{"formula": "Si(100)-(2×1), with one H on each dimer atom", "case": "band of the symmetric C-H stretch of CH2 bonded to C and Si (mixed with the C-H stretch of CH2 bonded to two C; one mode per cell) at the reacting site after the step Si-H* + Si(nPr)(OMe)3 → Si-Si(nPr)(OMe)2* + MeOH, 1.2 nm² cell", "xc": "DFT-PBEsol", "remark": "the product may have lower forms", "d_avg of the bonds involved in the stretching mode [angstrom]": 1.108}